First-principles data

r2SCAN run on Ti6Ge3As2 (Ibam, no. 72) finished: volume = 15.7 Å^3/atom
Boltzmann equation in the hybrid HSE06 run on cubic pyrochlore Ta2Ca2O7 finished: ratio of coherences' conductivity κC to total lattice thermal conductivity at 300 K (Boltzmann equation, HSE06) = 22.00 %, lattice thermal conductivity anisotropy ratio κ_max/κ_min at 300 K (BTE, HSE06) = 1.00, LTC in the most thermally resistive direction at 300 K from the phonon Boltzmann equation at the HSE06 level = 3.02 W/(m K), average fractional linewidth Γ/ω at T = 300 K from the HSE06 phonon BTE = 3.78 %, directionally averaged HSE06 κL at 300 K = 3.02 W/(m K)
r2SCAN+rVV10 run on (110)-oriented Bi3Ca7O2 surface (I4/mmm, no. 139) finished: surface energy σ = 0.68 J/m^2
HSE06, of the electrons alone, at long wavelengths run on Ba2PbCeO6 (R-3) finished: Δn = 0.027, refractive index n = 2.132
r2SCAN run on Cr2B3 (Cmcm, no. 63) finished: net spin moment = 0.00 μB/atom
Boltzmann equation in the hybrid HSE06+D3 run on Sn2Te5 (C2/m, no. 12) (remark: relaxed again to a c axis 7% shorter than its try's) finished: HSE06 average phonon linewidth-to-frequency ratio at 300 K = 8.1 %
r2SCAN run on Lu2C (R-3m) finished: E_form = -0.48 eV per atom
r2SCAN run on Sc3SeS2 (P-3m1), spin-orbit: if heavy finished: logarithmic moment ω_log of the Eliashberg spectral function at the r2SCAN level, after any spin-orbit correction = 15.3 meV, clean-limit London penetration depth (r2SCAN, with any spin-orbit correction) = 54 nm, coherence length ξ of the defect-free superconductor from r2SCAN, with any correction for spin-orbit interaction = 59 nm, spread of the SC gap Δ(k) over the FS (r2SCAN, incl. any SOC correction) = 49 %, electron–phonon coupling constant times mean square phonon energy (r2SCAN, including any spin–orbit correction) = 279 meV²
r2SCAN run on AgLaSb2 (P4/nmm, no. 129) finished: volume = 26.9 Å^3/atom
HSE06 run on Tb2Te3 (Fddd) finished: volume = 35.5 Å^3/atom
r2SCAN+rVV10 run on Al3YCl12 (P3_112, no. 151) finished: E_form = -2.03 eV per atom
r2SCAN run on Ga3Au2Pd (P-3m1, no. 164) finished: crystallographic density Dx = 11.84 g/cc, E_hull (compound itself excluded from the hull) = 181 meV/atom, cohesive energy of the solid = 3.43 eV per atom, DOS at EF = 0.36 per eV per atom
r2SCAN run on PdTc2Zr3 (P-3m1, no. 164) finished: crystallographic density Dx = 8.93 g/cc, E_hull (compound itself excluded from the hull) = 55 meV/atom, cohesive energy of the solid = 6.14 eV per atom, DOS at EF = 0.57 per eV per atom
r2SCAN run on Ba3ZnTa2O9 (P-3m1) finished: ion-clamped dielectric constant (r²SCAN) = 4.46
r2SCAN run on Ni3Mo4 (P6/mmm, no. 191) finished: crystallographic density Dx = 9.98 g/cc, E_hull (compound itself excluded from the hull) = 71 meV/atom, cohesive energy of the solid = 5.17 eV per atom, DOS at EF = 0.84 per eV per atom
r2SCAN+rVV10 run on LiNO3 (R-3c, no. 167) finished: net spin moment = 0.00 μB/atom
r2SCAN run on ZnBa2F6 (Cmce, no. 64) finished: volume = 15.1 Å^3/atom
r2SCAN run on Ti2S (Pnnm, no. 58) finished: mean interband contribution to Im ε between 800 and 2500 nm = 40.3, mean absorption cross section per unit volume of a small sphere in water at wavelengths from 700 to 1350 nm = 4.7 μm² per μm³, mean absorption cross section per unit volume of a small sphere in water at wavelengths from 400 to 700 nm = 14.4 μm² per μm³
r2SCAN run on (311)-oriented Au2SiO3 surface (Cmcm, no. 63) (remark: may be polar) finished: surface energy σ = 0.72 J/m^2
a fit to the RPA's screening (on r2SCAN's bands) run on MgZnTeS (R3m) finished: screening parameter = 1.17 Å⁻¹
HSE06 run on ZrHfPb2O6 (Cm, no. 8) finished: valence-band Nv*K* at the HSE06 level = 1.1, smallest eigenvalue of the HSE06 hole effective mass tensor = 0.38 m_0, HSE06-calculated hole mass mh along the highest-mass direction = 1.02 m_0, HSE06 minimum direct VB1–VB2 splitting near the VBM = 0.15 eV, assured HSE06 complexity factor for holes = 1.1, assured hole DOS mass mdh calculated with the HSE06 hybrid functional = 0.67 m_0
r2SCAN+rVV10 run on AgZn2InTe4 (I-42m) finished: net spin moment = 0.00 μB/atom
r2SCAN run on Y3Se3S (I4132) finished: smallest eigenvalue of the plasma frequency tensor = 2.70 eV, Ep,mid/Ep,max of the three principal plasma energies = 1, solar absorptance of a flat surface = 71 %, daylight transmittance at a film thickness of 10 nm = 87 %, plasmonic figure of merit −ε′/ε″ at 633 nm = 0.00, reflectance R at λ = 633 nm = 11 %
r2SCANh run on AlHoO3 perovskite (remark: 4f moments left out) finished: net spin moment = 0.00 μB/atom